{"formula": "B1 MgO", "case": "Ge-on-Mg substitution (Ge_{Mg}), in the q = +2 charge state", "xc": "DFT-r2SCAN", "Ge–O distance to the 6 nearest O neighbors [Å]": 1.94, "harmonic germanium–oxygen stretch constant for the 6 closest oxygen atoms [eV/Å²]": 5.3}
{"formula": "alpha-Al2O3", "case": "Ge-on-Al substitution (Ge_{Al}), in the q = +1 charge state", "xc": "DFT-PBEsol", "Ge–O distance to the 3 nearest O neighbors [Å]": 1.87, "harmonic germanium–oxygen stretch constant for the 3 closest oxygen atoms [eV/Å²]": 10.6, "Ge–O distance (4th to 6th nearest O atoms) [Å]": 1.97, "k_stretch(Ge–O) for the 4th–6th nearest O [eV/Å²]": 4.2}
{"formula": "ZnInGaO4", "sg": "R3m", "case": "Ge on Ga's site, ordered model, charge +1", "xc": "DFT-PBEsol", "Ge–O distance to the 3 nearest O neighbors [Å]": 1.85, "harmonic germanium–oxygen stretch constant for the 3 closest oxygen atoms [eV/Å²]": 11.4, "d(Ge–O) for the 4th nearest O atom [Å]": 1.90, "Ge–O stretching force constant for the 4th nearest O atom [eV/Å²]": 7.6, "d(Ge–O) for the 5th nearest O atom [Å]": 1.92, "Ge–O stretching force constant for the 5th nearest O atom [eV/Å²]": 7.3}